DFT results

According to TASK, an O vacancy close to the o-HfO2(100)/a-Al2O3 heterointerface (4.6 Å into the orthorhombic HfO2 from interface 2, at a site bonded to 3 Hf) (remark: one site in one model; shallow levels aren't counted) has a stable charge q for EF at the VBM of orthorhombic HfO2 of 2 e and a stable charge state (EF at CBM of orthorhombic HfO2) of -2 e. According to r²SCAN, an O atom in an interstitial position near the boundary between orthorhombic HfO2(100) and amorphous SiO2 (0.5 Å into the amorphous SiO2 from interface 1, bonded to 1 Hf + 1 O at charge +1, bonded to 1 Hf + 1 Si at charge -2) (remark: one site in one model; shallow levels aren't counted) has a stable charge q for EF at the VBM of orthorhombic HfO2 of 1 e and a stable charge state (EF at CBM of orthorhombic HfO2) of -2 e.